Calculated properties

According to r2SCAN+rVV10, the cubic Li2S(111)/trigonal Ge2As2Te5(0001) interface has an ideal work of separation of 0.301 J/m², a closest atomic contact across the interface of 3.43 Å and an interface dipole of -0.498 eV.
According to r2SCAN+rVV10, the fcc Cu(111)/cubic SrCl2(111) interface (remark: this method failed a lab check: work of separation) has an ideal work of separation of 0.439 J/m².
At the r2SCAN+rVV10 level, Pt(001) on ScPO4(100) (zircon structure) (remark: this method failed a lab check: a work of adhesion's change between two substrates) shows an ideal work of separation of 0.820 J/m², a work of adhesion (limited to the metal's work of cohesion) of 0.821 J/m² and a contact angle (CA) of 132 °.
At the r2SCAN+rVV10 level, the trigonal GeO2(10-10)/orthorhombic Si2N2O(010) interface, lattice match 2 shows an ideal work of separation of 2.68 J/m², a closest atomic contact across the interface of 1.64 Å and an interface dipole of 0.731 eV.
At the r2SCAN+rVV10 level, the fcc Au(111)/cubic VH2(111) interface, lattice match 2 shows an ideal work of separation of 1.82 J/m², a closest atomic contact across the interface of 2.00 Å and a ΔΦ (Au relative to VH2) of 0.685 eV.
At the r2SCAN+rVV10 level, a W(110)/Ti-ended Ti3AlC2(0001) (312 MAX type) stack shows an ideal work of separation of 5.12 J/m², a work of adhesion (limited to the metal's work of cohesion) of 5.12 J/m², a contact angle (CA) of 72.0 ° and a film–substrate separation of 2.46 Å.
At the r2SCAN+rVV10 level, Fm-3m NbN(100) on Fm-3m LiCl(100) (remark: this method failed a lab check: work of separation) shows an ideal work of separation of 0.644 J/m².
According to r2SCAN+rVV10, Pnma SrHfO3(001) on P31c Ge3N4(10-10) has an ideal work of separation of 1.94 J/m², a closest atomic contact across the interface of 1.71 Å and an interface dipole of 0.245 eV.